Compound  Space group  System  Method  Directional harmonic mean hole mass ⟨1/mh*⟩⁻¹ [m₀]
GeO6Pd2  No. 12  free-standing 2D crystal, number of layers: 1  PBEsol  2.732